Crystal & Symmetry & Case & Theory & Result \\
\hline
TaAl7 & Fm-3m & Hg substitutional on Al (next to 10 Al and 2 Ta), 1 in 56 & r²SCAN & lattice parameter a 8.014 Å; avg. dopant–NN distance (12 neighbors) 2.886 Å; ΔV_atom/V_atom 0.518 % \\
Hf2Sb & I4/mmm & - & r²SCAN & lattice parameter a 3.693 Å; unit-cell edge length c 9.535 Å; ρ_calc 12.23 g/cm3; average nearest-neighbor distance 3.035 Å; shortest interatomic distance 3.035 Å \\
YB6 (yttrium hexaboride) & Pm-3m & C substitutional on B, 1 in 24 & r²SCAN & lattice parameter a 4.079 Å; avg. dopant–NN distance (5 neighbors) 1.652 Å; ΔV_atom/V_atom -0.755 % \\
Cu6GaO8 & I4/mmm & Co substitutional on Cu, 1 in 12 & r²SCAN & lattice parameter a 6.345 Å; unit-cell edge length c 9.052 Å; avg. dopant–NN distance (4 neighbors) 1.815 Å \\
HfTa3C2As2 & P3m1 & - & r²SCAN & lattice parameter a 3.348 Å; unit-cell edge length c 11.96 Å \\
kesterite copper zinc germanium sulfide & I-4 & Pb substitutional on Ge, 1 in 4 & r²SCAN & lattice parameter a 5.349 Å; unit-cell edge length c 10.65 Å; avg. dopant–NN distance (4 neighbors) 2.535 Å; ΔV_atom/V_atom 2.773 % \\
Li3SbS3 (lithium thioantimonite) & R-3 & Mg substitutional on Sb, 1 in 4 & r²SCAN & lattice parameter a 6.981 Å; unit-cell edge length c 19.53 Å; avg. dopant–NN distance (3 neighbors) 2.651 Å; ΔV_atom/V_atom -6.064 % \\
Sc4PdZnAl2 & R-3m & - & r²SCAN & lattice parameter a 4.749 Å; unit-cell edge length c 23.23 Å \\